Simulation summary

According to DFT-r2SCAN, GaB2As3 [No. 156] (lattice parameters set to GaB2P3 values) has a density of states N(E) averaged over approximately E_F ± 0.2 eV of 0.056 states/eV per atom.
At the DFT (LDA) level, Mg4HfAg [No. 123] shows a density of states N(E) averaged over approximately E_F ± 0.2 eV of 0.570 states/eV per atom.
At the optB88-vdW level, Ti4C2SbAs [No. 187] shows a density of states N(E) averaged over approximately E_F ± 0.2 eV of 0.579 states/eV per atom.
According to rev-vdW-DF2, ZrWGe [P-62m] has a density of states N(E) averaged over approximately E_F ± 0.2 eV of 1.072 states/eV per atom.